First-principles data

gadolinium zirconate (Ama2, no. 40), (110) slab; r²SCAN; surface energy γ 0.8 J m-2
GaIn$_{2}$N$_{3}$ (P6$_{1}$, no. 169), (0001) slab; r²SCAN (remark: may be polar); surface energy γ 2.1 J m-2
HgBaTe$_{2}$ (P2$_{1}$/c, no. 14), (001) slab; r²SCAN+rVV10; surface energy γ 0.3 J m-2
B33 TiNi (Cmcm), (111) surface, no spin; r²SCAN; surface energy γ 2.1 J m-2
BiLiS$_{2}$ (Fdd2, no. 43), (010) slab; r²SCAN; surface energy γ 0.3 J m-2
sodium orthotitanate (Cmcm, no. 63), (221) slab; r²SCAN; surface energy γ 0.6 J m-2
Tl9GaTi3O12 (Pm), (101) surface; r²SCAN; surface energy γ 0.2 J m-2
Be$_{2}$Y (P6/mmm, no. 191), (11$\bar{2}$2) slab; r²SCAN (remark: perhaps lowered by a distortion); surface energy γ 1.3 J m-2
Zr$_{2}$S (Pnnm, no. 58), (210) slab; r²SCAN+rVV10; surface energy γ 1.8 J m-2
Y$_{3}$KO$_{4}$F$_{2}$ (P$\bar{3}$m1, no. 164), (01$\bar{1}$3) slab; r²SCAN+rVV10; surface energy γ 0.9 J m-2
BiNiO(AsO4) (P-1), (001) surface; r²SCAN; surface energy γ 0.7 J m-2
AlGaAu (F$\bar{4}$3m, no. 216), (100) slab; r²SCAN; surface energy γ 1.2 J m-2
AgIn5Hf2(BO3)8 (P-1), (110) surface; r²SCAN (remark: may be polar); surface energy γ 1.1 J m-2
W$_{3}$TaZn$_{4}$Sr$_{4}$Ba$_{4}$O$_{24}$ (P$\bar{4}$3m, no. 215), (210) slab; r²SCAN; surface energy γ 1.0 J m-2
SnCaTe$_{2}$ (I4$_{1}$/amd, no. 141), (001) slab; r²SCAN+rVV10; surface energy γ 0.4 J m-2
B31 manganese phosphide, (111) slab; r²SCAN; surface energy γ 1.5 J m-2
Sc2Co3Ga (R-3m), (0001) surface; r²SCAN; surface energy γ 1.7 J m-2
Ti$_{4}$SrBa$_{3}$O$_{12}$ (I4mm, no. 107), (310) slab; r²SCAN; surface energy γ 1.2 J m-2
PdNd2BaO5 (P4/mbm, tetragonal), (101) surface; r²SCAN+rVV10; surface energy γ 1.5 J m-2
ZnB6N6 (P-62m, hexagonal), (0001) surface; r²SCAN (remark: may be polar); surface energy γ 0.0 J m-2
BeZr$_{2}$B$_{3}$ (R$\bar{3}$, no. 148), (01$\bar{1}$1) slab; r²SCAN; surface energy γ 3.0 J m-2
In$_{3}$ZnPd$_{3}$Rh (P4/nmm, no. 129), (113) slab; r²SCAN; surface energy γ 1.1 J m-2
Zr$_{2}$RbS$_{4}$ (P2$_{1}$/m, no. 11), (12$\bar{2}$) slab; r²SCAN; surface energy γ 0.4 J m-2
HfRbON (P4/nmm, no. 129), (001) slab; r²SCAN+rVV10; surface energy γ 0.3 J m-2
BaTeSe (Cc), (111) surface; r²SCAN+rVV10; surface energy γ 0.4 J m-2
Ir$_{2}$Rh$_{5}$Ta$_{4}$Hf$_{2}$Sb$_{7}$ (P1, no. 1), (010) slab; r²SCAN (remark: may be polar); surface energy γ 1.7 J m-2
Fe$_{4}$HfSc (F$\bar{4}$3m, no. 216), (110) slab; r²SCAN; surface energy γ 2.5 J m-2
Cs8Pb7HgBr24 (P-1), (11-1) surface; r²SCAN+rVV10; surface energy γ 0.3 J m-2
Pb2Te3 (C2/c), (111) surface; r²SCAN+rVV10; surface energy γ 0.4 J m-2
X1-Tb$_{2}$SiO$_{5}$, (10$\bar{2}$) slab; r²SCAN; surface energy γ 1.0 J m-2
Cs3BiSe3 (P213), (111) surface; r²SCAN+rVV10; surface energy γ 0.3 J m-2
NiPa (Cmcm, no. 63), (111) slab, NSP calculation; r²SCAN; surface energy γ 1.7 J m-2